Calculated properties

barium cerium zinc sulfide (Ba2CeZnS5) [#36]; r²SCAN+rVV10; principal EFG component Vzz at the Ce site: 9.49 ×10²¹ V/m²; asymmetry parameter of the electric field gradient at Ce: 0.54; principal EFG component Vzz at the Zn site: 5.65 ×10²¹ V/m²; asymmetry parameter of the electric field gradient at Zn: 0.64; magnitude of e²qQ/h at the Zn site: 16.7 MHz; highest NQR transition frequency for Zn: 4.68 MHz
mawsonite (Cu6Fe2SnS8); r2SCAN meta-GGA; principal EFG component Vzz at the Sn site: -0.071 ×10²¹ V/m²; asymmetry parameter of the electric field gradient at Sn: 0.00